Calculated properties

Ge<sub>3</sub>Si<sub>3</sub>As (Pnma) was studied in r²SCAN, where its root-mean-square Fermi speed ⟨v_F²⟩^(1/2) equals 5.18 10⁵ m/s, its plasma frequency along the a axis equals 3.75 eV, its intraband plasma frequency for b-axis polarisation equals 3.14 eV and its ħω_p,c equals 2.67 eV.
In<sub>3</sub>Sn<sub>3</sub>Sb<sub>2</sub> (P-4m2) was studied in r²SCAN, where its root-mean-square Fermi speed ⟨v_F²⟩^(1/2) equals 7.17 10⁵ m/s, its plasma frequency along the a axis equals 2.89 eV, its intraband plasma frequency for b-axis polarisation equals 2.89 eV and its ħω_p,c equals 1.63 eV.
Within r²SCAN, V<sub>3</sub>C<sub>2</sub>P (P6<sub>3</sub>/mmc) is found to have a root-mean-square Fermi speed ⟨v_F²⟩^(1/2) of 3.40 10⁵ m/s, a plasma frequency along the a axis of 4.33 eV, an intraband plasma frequency for b-axis polarisation of 4.33 eV and a ħω_p,c of 4.75 eV.
ordered Mg<sub>0.25</sub>Zn<sub>0.75</sub>Ag (Im-3m) was studied in r²SCAN, where its root-mean-square Fermi speed ⟨v_F²⟩^(1/2) equals 14.17 10⁵ m/s.
LiAu<sub>2</sub>Ge (Fm-3m) was studied in r²SCAN, where its root-mean-square Fermi speed ⟨v_F²⟩^(1/2) equals 9.42 10⁵ m/s, its plasma frequency along the a axis equals 5.60 eV, its intraband plasma frequency for b-axis polarisation equals 5.60 eV and its ħω_p,c equals 5.60 eV.
Within r²SCAN, Cu4Se3 (R-3m) is found to have a root-mean-square Fermi speed ⟨v_F²⟩^(1/2) of 3.30 10⁵ m/s, a plasma frequency along the a axis of 3.76 eV, an intraband plasma frequency for b-axis polarisation of 3.76 eV and a ħω_p,c of 1.83 eV.
Rb3KBi4O12 (P4/mmm) was studied in r²SCAN, where its root-mean-square Fermi speed ⟨v_F²⟩^(1/2) equals 2.65 10⁵ m/s, its plasma frequency along the a axis equals 2.50 eV, its intraband plasma frequency for b-axis polarisation equals 2.50 eV and its ħω_p,c equals 2.47 eV.
Within r²SCAN, Sc<sub>3</sub>ZrN<sub>4</sub> (Pm-3m) is found to have a root-mean-square Fermi speed ⟨v_F²⟩^(1/2) of 8.98 10⁵ m/s, a plasma frequency along the a axis of 4.94 eV, an intraband plasma frequency for b-axis polarisation of 4.94 eV and a ħω_p,c of 4.94 eV.
YSbTe<sub>4</sub> (Pccm) was studied in r²SCAN, where its root-mean-square Fermi speed ⟨v_F²⟩^(1/2) equals 12.33 10⁵ m/s, its plasma frequency along the a axis equals 7.31 eV, its intraband plasma frequency for b-axis polarisation equals 0.86 eV, its ħω_p,c equals 6.91 eV and its ħω_p,max − ħω_p,min (r²SCAN) equals 6.46 eV.
Pd<sub>4</sub>Pt<sub>2</sub>B (Fddd) was studied in r²SCAN, where its root-mean-square Fermi speed ⟨v_F²⟩^(1/2) equals 4.05 10⁵ m/s, its plasma frequency along the a axis equals 5.04 eV, its intraband plasma frequency for b-axis polarisation equals 4.95 eV and its ħω_p,c equals 5.13 eV.
YMgTe<sub>2</sub> (P-3m1) was studied in r²SCAN, where its root-mean-square Fermi speed ⟨v_F²⟩^(1/2) equals 5.67 10⁵ m/s, its plasma frequency along the a axis equals 3.94 eV, its intraband plasma frequency for b-axis polarisation equals 3.94 eV and its ħω_p,c equals 1.10 eV.